Calculations on the tungsten interstitial in diamond cubic Si (space group No. 227) (charge +1, spin 1/2, about C3v symmetry, nucleus: W with 10 Si at 2.43 to 2.79 Å, part of the defect and with the most spin) with HSE06 (remark: transition-metal guests' couplings missed their lab check; sensitive to the k-mesh; much of the isotropic part may be the PAW potential's error; the PAW potential made test molecules' isotropic parts too large; rough, as it's sensitive to the k-mesh; the orbital term is left out, and may be large; the isotropic part lacks core polarization; in a test radical the isotropic part was over 25% off the all-electron value) yield a ¹⁸³W isotropic hyperfine coupling constant of -40.7 MHz. Calculations on the aqueous equilibrium [In(C2O4)2(H2O)2]⁻ + C2O4²⁻ ⇌ [In(C2O4)3]³⁻ + 2 H2O (ligand, in any protonation state: oxalate) with PBE0-D3(BJ)/SMD//B3LYP-D4 with no outer waters (remark: the same calculation in ωB97M-V/SMD missed its lab check; the method's mean absolute error on like measurements is 8.8 log units) yield a log10 of the association constant at 25 °C of 12.8. With r2SCAN+rVV10 on rescaled rev-vdW-DF2 geometries, we obtain for P in place of one Ta atom 0.8 Å below the Si-terminated TaSi2(10-12) surface (P relaxes off the site) (remark: the same calculation in rev-vdW-DF2 missed its lab check on pure metals; reference state: metastable, as a structure with a displaced host atom lies lower) a ΔE_seg (this site minus the equivalent site at 4.2 Å depth) of -2.37 eV. Calculations on an In atom (bonded to 6 O; 3.94 Å from the defect) at an O vacancy holding two H (charge 0; as two H on metals; the missing O was bonded to 4 In; nearest metals In at 1.9 Å, In at 2.4 Å, In at 2.6 Å, In at 3.5 Å and In at 3.6 Å) in amorphous indium gallium zinc oxide with an atomic ratio of In:Ga:Zn = 2:1:1 with LAK on r2SCAN geometries (remark: such values missed their lab check, which had only other elements; a learned potential made the glass; includes a lasting rearrangement of the glass) yield a C_Q(¹¹⁵In) of -153 MHz.